## the second transition state in the aqueous cleavage of the Si-O bond of Si(OH)2F-OSiH3 (a cluster model of SiO2) by HF, 6 further explicit waters, etchant at 1 mol/L, associative path; at this point: H transfer
B3LYP-D4/C-PCM results
Si–O(leaving group) distance: 1.908 Å
imaginary-mode frequency νi (magnitude): 273 cm^-1

## initially bare GaN(10-10), after adsorbing 18.3 H per nm², reaction H(g) → H(surface), 0.99 nm² cell
HSE06//r2SCAN+rVV10 results
remark: not checked against measurements; a rebuilt layer, which a real surface needn't reach
average ΔE of reaction over the coverage range from zero to the present coverage: -2.84 eV

## Si0.5Ge0.5(100)-2×1:H (one per dimer atom) + O (19.6 per nm²), recoil ejection of OH from the surface, kick along the outward normal to the group OH as a whole, which has 1 O-Si bond to the surface and whose O lies 1.43 Å below the highest atom, 1.22 nm² cell at 0 K, one trajectory after a recoil of 7.25 eV
r2SCAN molecular dynamics results
net restoring force F acting on the recoiling OH at 6.19 fs: 4.71 eV/Å
net restoring force F acting on the recoiling OH at 13.62 fs: 3.80 eV/Å
net restoring force F acting on the recoiling OH at 22.49 fs: 2.62 eV/Å
net restoring force F acting on the recoiling OH at 35.99 fs: 1.00 eV/Å
net restoring force F acting on the recoiling OH at 51.88 fs: 0.52 eV/Å
net restoring force F acting on the recoiling OH at 72.88 fs: 0.20 eV/Å

## AlAs in F-43m, in tension along [211], other stresses relaxed
r2SCAN results
lateral strain normal to both the tensile axis and [01-1] at 15% elongation: -2.8 %
lateral strain normal to both the tensile axis and [01-1] at 17.5% elongation: -3.2 %
lateral strain normal to both the tensile axis and [01-1] at 20% elongation: -3.5 %
lateral strain normal to both the tensile axis and [01-1] at 22.5% elongation: -3.9 %

## a single Zn adatom on W(211)
transition-state theory on RPBE with PBEsol's prefactor results
remark: the same calculation in r2SCAN+rVV10 missed its lab check on barriers
adatom hop rate per path along the second-easiest diffusion direction at 25 °C: 9.0 s⁻¹
adatom hop rate per path along the second-easiest diffusion direction at 100 °C: 2000 s⁻¹
adatom hop rate per path along the second-easiest diffusion direction at 250 °C: 960000 s⁻¹
adatom hop rate per path along the second-easiest diffusion direction at 400 °C: 2.9e+07 s⁻¹

## amorphous TiSi2O6, one NH3 molecule, at one cell's bottleneck, in a ring of 5 Ti, 7 Si and 12 O atoms, centred 1.95 Å from the nearest atom of the undisturbed glass, closest contact H to O 2.20 Å
r2SCAN+rVV10 results
remark: not checked against measurements; a learned potential made the glass; a lower path may be missing
bottleneck energy of the easiest permeation path through the glass, relative to the permeant in vacuum: 0.03 eV
diffusion energy barrier ΔE_diff (top of the easiest pathway through the glass, with the lowest-energy site as zero): 1.29 eV
zero-point energy (ZPE) correction to the energy barrier for permeation: 0.10 eV

## (100) facet of LiF, ligand transfer F* + SiI4 → I* + SiFI3, which hands I to a top Li atom (originally bonded to 5 F), 1.18 nm² cell
transition-state theory on HSE06-D3(BJ)//r2SCAN+rVV10 results
remark: r2SCAN+rVV10 missed its lab check on barriers; the products lie above the transition state
common logarithm of the reaction frequency per free site in s⁻¹ at 150 °C, gas supplied at 1 Torr: -0.4
common logarithm of the reaction frequency per free site in s⁻¹ at 250 °C, gas supplied at 1 Torr: -0.3
common logarithm of the reaction frequency per free site in s⁻¹ at 350 °C, gas supplied at 1 Torr: -0.2
common logarithm of the elementary-step rate constant in s⁻¹ at 150 °C, referenced to the adsorbed state: 1.2
common logarithm of the elementary-step rate constant in s⁻¹ at 250 °C, referenced to the adsorbed state: 3.3
common logarithm of the elementary-step rate constant in s⁻¹ at 350 °C, referenced to the adsorbed state: 4.8

## an O vacancy in a stack of amorphous Al2O3 between TiN(001) electrodes, 3.5 Å from the electrode's outer plane at interface 2, in the amorphous Al2O3, at a site bonded to 3 Al, 8.6×10¹³ per cm²
LAK results
remark: one site in one model; not checked against measurements
scavenging energy of this site's O into the electrode onto an inner N site, the displaced N moving towards or into the interface (negative if favorable): 5.95 eV

## interstitial H near the interface of amorphous La2O3 on amorphous SiO2, 2.4 Å into the amorphous SiO2 from interface 1, bonded to 1 O at charge +1, bonded to 1 Si at charge -1
HSE06 results
remark: one site in one model; a metastable level; includes a wider rearrangement of the stack; not converged with the cell's size; this method missed its lab check; includes rebonding
ε_vert(0→-1) − E_VBM(a-La2O3): 4.13 eV
reorganization energy in the final charge state, q = 0 → -1: 2.51 eV
ΔQ = (Σ mi ΔR_i²)^½ between charge states 0 and -1: 14.8 amu^½ Å

## the gas-phase insertion TaH3Cp2 + SiF2 → TaH2(SiHF2)Cp2
r2SCAN-D4//ωB97X-D3(BJ) results
remark: the same calculation in ωB97M-V missed its lab check on activation energies
enthalpy barrier at 298 K with respect to the free reactants on the singlet potential energy surface: -35.8 kJ/mol

## zinc-blende CdTe, Ti_Cd
r2SCAN+rVV10 results
remark: the spin is unsure
number of unpaired electrons in the +2 charge state: 0.0
number of unpaired electrons in the +1 charge state: 1
number of unpaired electrons in the 0 charge state: 2
on-site magnetic moment of Ti in the +1 charge state, integrated over the PAW sphere: 0.96 μ_B
on-site magnetic moment of Ti in the 0 charge state, integrated over the PAW sphere: 1.60 μ_B

## reaction Mo((CH3)3CN)2(N(CH3)2)2(g) + 2 SiCl4(g) + 2 H2(g) → MoSi2(s) + 2 CH3C(CH2)CH3(g) + 2 CH3NCH2(g) + N2(g) + 8 HCl(g)
ωB97M(2) with measured sublimation enthalpies and rev-vdW-DF2's formation energy of the solid results
remark: the same calculation in ωB97M-V missed its lab check
heat of reaction at 298 K (ΔH): 7.07 eV

## cyclo[C(CH3)CH2CH2CH2CH] adsorbed on Ir(100)
RPBE//rev-vdW-DF2 results
remark: the same calculation in rev-vdW-DF2 missed its lab check
adsorption energy E_ads (negative = bound): -0.21 eV
formation energy relative to CH4(g) and H2(g): 5.77 eV

## hexagonal BN, Si_B-Si_B pair, at the measured lattice, charge +1, spin 1/2, about C1 symmetry, nucleus: N with 2 B at 1.43 to 1.44 Å and 1 Si at 1.70 Å, 1.7 Å from the atom with the most spin
HSE06 results
l = 1 component of the spin population in the atom's PAW sphere: 0.036 electrons

## hydroxylated α-cristobalite SiO2(101) (single silanols, 4.9 OH/nm²), reaction Ga-O-H* + SiMe3(NMe2) → Ga-O-SiMe3* + HNMe2 (next cycle's ligand exchange; following O-H* + GaMe3 → O-GaMe2* + CH4 and then O-GaMe2* + H2O → O-GaMe(OH)* + CH4 and then O-GaMe(OH)* + H2O → O-Ga(OH)2* + CH4; the grafted Ga is bonded to one O and one OH of the surface), 1.63 nm² cell
r2SCAN+rVV10 results
remark: the starting surface has a lower form
position of the slab's highest filled level on the vacuum scale prior to the reaction step: -7.76 eV
pre-reaction slab LUMO (vs. vacuum): -1.70 eV
highest occupied level of the slab relative to the vacuum level after the reaction and removal of any gaseous product: -6.98 eV
post-reaction slab LUMO (vs. vacuum, any volatile product removed): -1.55 eV

## pre-reactive complex for the oxidative addition reaction RhCl(CO) + PH3 → RhH(PH2)Cl(CO) in the gas phase, triplet
r2SCAN-D4//ωB97X-D3(BJ) results
remark: not checked against measurements
ΔH(298 K) relative to separated reactants: -107.4 kJ/mol

## bare C54-TiSi2(001), Si atom (bonded to 2 H and 2 N, and to Si and 2 Ti of the surface) of intact adsorbed SiH2(NHtBu)2, coverage 0.64 per nm²
r2SCAN+rVV10 results
remark: the thin slab distorts; the surface is metastable, as it has a lower form; at best metastable, as a reacted form is lower
d_max(Si–Ti) to the surface: 3.06 Å
vertical distance above the highest heavy atom of the adsorbate-free surface: 1.8 Å

## H interstitial near the interfaces of HfO2 on SiO2 on Si(001), 0.5 Å into the amorphous SiO2 from interface 4, the lower (001) face of Si against SiO2, bonded to 1 O at charge +1, bonded to 1 Si at charge -1, Fermi level at the VBM of Si, against H2 molecules
r2SCAN results
remark: one site in one model; its depth differs with its charge; not checked against measurements
formation energy, charge state +1: 0.70 eV
formation energy, charge state -1: 1.03 eV

## a-InGaZnO4 (6.9 OH/nm²), band of the skeletal bend at C bonded to three C and N (mixed with the skeletal bend at SiH2 bonded to N and O; the 3rd highest in wavenumber of 3 such; one mode per cell) at the reacting site before the step O-SiH2(NHtBu)* + H2O → O-SiH2(OH)* + tBuNH2 (earlier: SiH2(NHtBu)2 binds at O-H and loses NHtBu as tBuNH2), 1.2 nm² cell
PBEsol results
remark: not checked against measurements; one small patch, and a learned potential made the glass; rough, from few k-points
IIR per cell (in-plane, x + y): 13 km/mol

## gas-phase formation of Pt(CH3O)F5 and HF from PtF6 and CH3OH by protonolysis
transition-state theory with Eckart tunneling on ωB97M-V//ωB97X-D3(BJ) results
remark: this method missed its lab check on rates; in ωB97M-V at 300 °C it's limited by collisions, so only an upper bound; overstated, as the saddle lies below the reactants; strong spin-orbit coupling is left out
log10 per-collision reaction probability (HPL, 100 °C): 0.0
log10 per-collision reaction probability (HPL, 200 °C): 0.0
log10 per-collision reaction probability (HPL, 300 °C): 0.0
log10 per-collision reaction probability (HPL, 400 °C): 0.0

## diffusion of the pair of substitutional S and a vacancy on Si sites along the coincidence interface of tetragonal MoSi2(110) with Ru(0001), matched at 7:19 surface cells, rotated by 4.2°, Ru strained by 1.6% and 1.3%
r2SCAN results
remark: this method missed its lab check; an idealized interface
[-111] migration barrier: 2.32 eV
migration activation energy in-plane, at right angles to [-111]: 2.32 eV
lowest-direction migration energy relative to bulk: 1.17 eV
migration barrier in the easiest direction minus the bulk's, plus the segregation energy: 0.17 eV

## hydroxylated m-HfO2(-111) with 2.3 terminal and 2.3 bridging OH groups per nm², band of the symmetric Ga-C stretch of CH2 bonded to C and Ga (2 modes per cell) at the reacting site after the step O-H* + GaEt3 → O-GaEt2* + C2H6, 1.3 nm² cell
r2SCAN+rVV10 results
remark: the product may have lower forms; less sure, as it couples to atoms that were held
contribution of the assigned motion to the band: 41 %

## tetragonal rutile SnO2, Zn_Sn, charge +1, spin 3/2, about Cs symmetry, nucleus: Sn with 6 O at 2.02 to 2.18 Å, 3.7 Å from the atom with the most spin, mean of 2 alike
r2SCAN on HSE06 geometries results
remark: a lower, rearranged state exists
site spin magnetisation (Voronoi-cell integration): -0.007 electrons

## VSi2 in P6222, free-standing 2.32 nm thick (0001) film, 11 atomic layers
PBEsol on rescaled r2SCAN geometries results
remark: this method missed its lab check on elements' work functions
WF: 4.16 eV

## the reaction Rh(EtCp)(cod)* → Rh(cyclo[C(CHCH3)CHCHCHCH])(cod)* + H* on Rh(111) precovered with 5.7 CO per nm², 1.57 nm² cell, cod: 1,5-cyclooctadiene
harmonic transition-state theory on optB88-vdW//rev-vdW-DF2 results
remark: the same calculation in rev-vdW-DF2 missed its lab check on clean surfaces' barriers; may be too fast, as any rise to the separated fragments isn't counted
log10(kf/s⁻¹) at 200 °C: 8.9
log10(kf/s⁻¹) at 300 °C: 9.6
log10(kf/s⁻¹) at 400 °C: 10.1

## clean Cu(111), reaction F* + SiMe3* → SiMe3F (ligand's removal by a reducing agent's fragment; following SiMe3F → SiMe3* + F*; the grafted Si is bonded to three Cu of the surface), 0.88 nm² cell
rev-vdW-DF2//r2SCAN+rVV10 results
remark: not checked against measurements
reaction energy to the separated products: -0.71 eV
E_rxn, adsorbed final state, no desorption: -1.03 eV
energy of desorption of the gaseous product: 0.32 eV

## the reactant complex of the gas-phase oxidative addition Ir(C2H4)Cp + N2H4 → Ir(C2H4)(NH2)2Cp, singlet
r2SCAN-D4//ωB97X-D3(BJ) results
remark: not checked against measurements
ΔH(298 K) relative to separated reactants: -136.4 kJ/mol

## Mo substituting for Si at the coincidence interface of Si-terminated CoSi2(111) with two sheets of graphene, one solute atom per 1.10 nm², matched at 3:7 surface cells, rotated by 10.9°, graphene strained by 0.1% and 0.1%
RPBE+D4 results
remark: not checked against measurements; an idealized interface, with no sites tried inside the graphene
impurity segregation energy at the most favourable site with respect to a substitutional lattice site in bulk CoSi2 (negative = exothermic): -0.29 eV

## Si2N2O, primary N recoil, sinoite structure, axes c < b < a, bonded to 3 Si, 200-atom cell at 0 K, kicked about 3° off [010], 26° from pointing at a bonded neighbour, on a line that passes 0.6 Å from the N atom 2.8 Å ahead
r2SCAN molecular dynamics results
remark: this method missed its lab check in oxides; an atom ends near the limit at which its site counts as vacant
displacement threshold energy Ed for creating a Frenkel pair of any atom: 26.0 eV

## amorphous Ga-Zn-O with Ga:Zn = 2:1, O atom (bonded to 2 Ga and 1 Zn at 1.82 to 2.01 Å) (the lower in coupling of 2 such), defect-free, quenched sample 7
HSE06 on r2SCAN geometries results
remark: such values missed their lab check; a learned potential made the glass
¹⁷O quadrupole coupling C_Q (eQV_zz/h): -3.82 MHz

## 4H-SiC in P63mc, vanadium replacing Si paired with Be replacing Si, in its lowest form at each charge
HSE06 results
remark: not checked against measurements
(-/2-) defect level above the top of the valence band: 1.98 eV
pressure dependence of the (-1/-2) level above EV, d(ET − EV)/dP: 13 meV/GPa
d(EC − ET)/dp, -1/-2 level: -11 meV/GPa

## amorphous Hf2Si2O5N2, reaction Si-N + H2 → Si-H + H-N of one molecule with one Si-N bond, at one 1.74 Å bond picked as typical, with the attacked Si bonded to 1 O and 3 N, and the leaving N to 2 Si and 1 Hf at angles of 91° and 138° to the bond
r2SCAN on r2SCAN+rVV10 geometries results
remark: barely checked against measurements; a learned potential made the glass; other bonds change too; probably about 0.2 eV too low, to judge by coupled cluster on molecules; the search is unsure in glasses with a metal; the attacked bond doesn't fully break
saddle-point energy (isolated molecule + pristine glass taken as zero): 2.73 eV
energy barrier relative to the most stable pre-reaction complex at the bond: 2.84 eV